DFT results

The (0001) face of trigonal Ga₂Co₃Fe (space group P-3m1) (terminated by half a plane of Ga, with Co and Ga beneath) was studied in r2SCAN, where its surface energy σ equals 2.05 J/m2.